crystal & system & functional & remark & result \\
\hline
Rh(CH2CHCH2) adsorbed on Rh(100) & - & rev-vdW-DF2 & this method missed its lab check & formation energy E$_{f}$ with respect to solid rhodium and gaseous CH$_{4}$ and H$_{2}$ 2.42 eV \\
CH$_{2}$ adsorbed on a Ru(0001) slab already carrying 1.9 chd per nm² & 1.59 nm² cell, chd: 1,3-cyclohexadiene & optB88-vdW//rev-vdW-DF2 & the same calculation in rev-vdW-DF2 missed its lab check on clean surfaces & formation energy ΔE$_{f}$ with respect to gaseous CH$_{4}$ and H$_{2}$ 0.66 eV \\
Ir(CH2CHCHCH2)Cp adsorbed on Ir(111) precovered with 7.4 O per nm² & 1.61 nm² cell & r2SCAN+rVV10//rev-vdW-DF2 & the same calculation in rev-vdW-DF2 missed its lab check on clean surfaces & formation energy (against Ir(CH2CHCHCH2)Cp(g)) -1.49 eV; change in adsorption energy relative to the clean surface (positive = weaker binding) -0.15 eV \\